First-principles data

PBEsol on HSE06 geometries predicts that F on O's site next to a vacancy of Al in α-Al2O3 (R-3c) (charge -1, spin 1/2, about C1 symmetry, nucleus: Al with 6 O at 1.75 to 2.08 Å, 1.94 Å from the atom with the most spin) (remark: the isotropic part lacks core polarization) has an isotropic hyperfine parameter a for ²⁷Al of -13.6 MHz and a ²⁷Al anisotropic hyperfine constant b (A∥ = a + 2b) of 0.87 MHz.
r²SCAN on HSE06 geometries gives the Al self-interstitial in w-AlN (charge 0, spin 1/2, about Cs symmetry, nucleus: Al with 3 N at 1.89 to 1.94 Å and 1 Al at 2.30 Å, with the most spin) (remark: the isotropic part lacks core polarization) an isotropic hyperfine parameter a for ²⁷Al of 169 MHz and a ²⁷Al anisotropic hyperfine constant b (A∥ = a + 2b) of 15.3 MHz.